{"compound": "SrMgHfTiO6", "space_group": "Pmm2", "method": "rVV10", "remark": "doubtful: it includes the strain energy of another functional's geometry", "formation energy referenced to the P4mm phases of Sr2HfTiO6 and Mg2HfTiO6 [meV per atom]": -6.600}